First-principles data

Calculations on F on O's site in cubic La2O3 in Ia-3 with DD-RSH-CAM yield a dNN(F–La) at q = +1 of 2.54 Å, an off-center distance of the F dopant, charge state +1 of 0.06 Å, a dNN(F–La) at q = 0 of 2.52 Å and an off-center distance of the F dopant, charge state 0 of 0.08 Å.